Simulation summary

* rhombohedral Sr₄Pt₂Cu (space group R-3m, #166): DFT-r2SCAN Fermi-level density of states 0.61 per eV per atom
* rhombohedral NaAgCl₂ (space group R-3m, #166): DFT-r2SCAN effective mass of electrons 0.38 m_0
* orthorhombic Mg₄Te₃S (space group Pmn2₁, #31): DFT-HSE06 computed minimum direct band gap 3.35 eV, bandgap calculated with spin–orbit coupling (SOC) 3.13 eV, computed min. direct gap (incl. SOC) 3.13 eV
* Mg8AuSn2 (space group Immm): DFT-r2SCAN Au 5d partial density of states at the Fermi level per eV per Au atom 0.032, Sn 5s partial density of states at the Fermi level per eV per Sn atom 0.025, Sn 5p partial density of states at the Fermi level per eV per Sn atom 0.28
* tetragonal Ca₂YCu (space group P4mm, #99): DFT-r2SCAN main component Vzz of the EFG tensor at Y 1.80 ×10²¹ V/m², EFG asymmetry (Y) 0.00, main component Vzz of the EFG tensor at Cu -0.06 ×10²¹ V/m², EFG asymmetry (Cu) 0.00, unsigned quadrupole coupling constant (QCC) of Cu 0.331 MHz, highest ν_NQR(Cu) 0.166 MHz
* triclinic Al₁₇O₂₁N₃ (space group P1, #1): DFT-r2SCAN modulus of elasticity in shear 133 GPa, Young's modulus 332 GPa, transverse contraction ratio 0.25, crystal density 3.70 g/cc, bulk modulus of elasticity 222 GPa, universal anisotropy 0.77
* tetragonal Au₅InGa (space group P4/mmm, #123): DFT-r2SCAN average Bader charge of Au -0.33 e, average Bader charge of In 0.88 e, average Bader charge of Ga 0.78 e
* tetragonal TiRuRh₆ (space group P4/mmm, #123): DFT-r2SCAN worst-axis ρ0λ 7.96 ×10⁻¹⁶ Ω m², transport spin polarisation 15 %